With r2SCAN+rVV10, we obtain for Dy$_{3}$Cd$_{8}$ (R$\bar{3}$m, No. 166) a shear modulus of elasticity of 34 GPa and a modulus of elasticity in tension of 88 GPa.
Calculations on PbCu$_{2}$CdTe$_{2}$S$_{2}$ (C2, No. 5) with r2SCAN+rVV10 yield a shear modulus of elasticity of 17 GPa and a modulus of elasticity in tension of 48 GPa.
Calculations on Y$_{3}$Ni$_{2}$Ga$_{7}$ (Cmmm, No. 65) with r2SCAN yield a shear modulus of elasticity of 56 GPa and a modulus of elasticity in tension of 140 GPa.
With r2SCAN+rVV10, we obtain for AgHgAsS$_{3}$ (Cc, No. 9) a shear modulus of elasticity of 17 GPa and a modulus of elasticity in tension of 44 GPa.
Calculations on ordered Hf$_{0.8}$Zr$_{0.2}$C (I4/m, No. 87) with r2SCAN yield a shear modulus of elasticity of 189 GPa and a modulus of elasticity in tension of 450 GPa.
With r2SCAN, we obtain for Ti$_{5}$Zn$_{2}$Al (P4/mmm, No. 123) a shear modulus of elasticity of 62 GPa and a modulus of elasticity in tension of 158 GPa.
Calculations on Fe$_{3}$Al$_{2}$Ge (P$\bar{3}$m1, No. 164) with r2SCAN yield a shear modulus of elasticity of 58 GPa and a modulus of elasticity in tension of 149 GPa.
Calculations on In$_{3}$SnI$_{5}$ (P2$_{1}$2$_{1}$2$_{1}$, No. 19) with r2SCAN+rVV10 yield a shear modulus of elasticity of 8 GPa and a modulus of elasticity in tension of 20 GPa.
Calculations on HfZr$_{2}$N$_{4}$ (Cmcm, No. 63) with r2SCAN+rVV10 yield a shear modulus of elasticity of 123 GPa and a modulus of elasticity in tension of 317 GPa.
Calculations on CaAs$_{2}$O$_{6}$ (P$\bar{3}$1m, No. 162) with r2SCAN yield a shear modulus of elasticity of 73 GPa and a modulus of elasticity in tension of 185 GPa.
With r2SCAN, we obtain for Ga4SnSb2Se (I-42m) a shear modulus of elasticity of 31 GPa and a modulus of elasticity in tension of 77 GPa.
With r2SCAN, we obtain for Ni$_{3}$Hg$_{2}$S$_{2}$ (R$\bar{3}$m, No. 166) a shear modulus of elasticity of 30 GPa and a modulus of elasticity in tension of 79 GPa.